Compound & Space group & Case & Functional & Surface energy [J/m2] \\
\hline
Ba$_3$Al$_3$P$_5$ (barium aluminum phosphide) & R-3c, No. 167 & (10-11)-oriented surface, outermost layer Al, subsurface Al and P & r2SCAN+rVV10 & 1.07 \\
InAsS & P2$_1$/m, No. 11 & (10-1)-oriented surface, outermost layer S, subsurface As & r2SCAN+rVV10 & 0.46 \\
TmIrSn intermetallic & P-62m, No. 189 & (10-10)-oriented surface, outermost layer Tm, subsurface Ir & DFT (r2SCAN) & 1.50 \\
C30H26Cu3N4O10 & P-1 & (01-1) surface, ending in H (out of CH) over H (out of CH2), half a plane of H, C, C (out of CH) and 2 H & r2SCAN+rVV10 & 0.10 \\
half-Heusler YPdSb & F-43m & (110) surface, ending in YPdSb over YPdSb & DFT (r2SCAN) & 1.25 \\
La$_2$CoGa$_6$ intermetallic & Fm-3m, No. 225 & (111)-oriented surface, outermost layer 3 Ga, subsurface La & DFT (r2SCAN) & 1.16 \\
CaGe (calcium germanide) & Cmcm, No. 63 & (010)-oriented surface, outermost layer Ca, subsurface Ge & DFT (r2SCAN) & 0.53 \\
InTeS & P2$_1$/c, No. 14 & (110)-oriented surface, outermost layer Te, subsurface 2 S & r2SCAN+rVV10 & 0.31 \\
LaTi$_2$O$_5$ (lanthanum titanium oxide) & Pmmn, No. 59 & (010)-oriented surface, outermost layer O, subsurface Ti & DFT (r2SCAN) & 0.95 \\
In4Se5S & C2/m & (401) surface, ending in half a plane of Se2S over In & r2SCAN+rVV10 & 0.36 \\
Cu$_3$Sn intermetallic & I4/mmm, No. 139 & (101)-oriented surface, outermost layer a half-occupied layer of Cu, subsurface Cu and Sn & DFT (r2SCAN) & 0.92 \\
MgB9N & R-3m & (01-12) surface, ending in 4 B over 2 B & DFT (r2SCAN) & 3.59 \\